First-principles data

LAK on r2SCAN geometries run on a-InGaZnO4, Zn atom (bonded to 4 O; 2.22 Å from the defect) at interstitial H (charge -1; as a hydroxyl; nearest metals Zn at 2.2 Å, Zn at 2.3 Å, Ga at 2.4 Å, In at 2.7 Å and In at 3.0 Å) (remark: such values missed their lab check; a learned potential made the glass; it may ionize in a larger cell; metals trap two of the electrons, and in HSE06 such forms are almost never as stable as charge +1; includes a lasting rearrangement of the glass) finished: ⁶⁷Zn quadrupole coupling C_Q (eQV_zz/h) = 19.3 MHz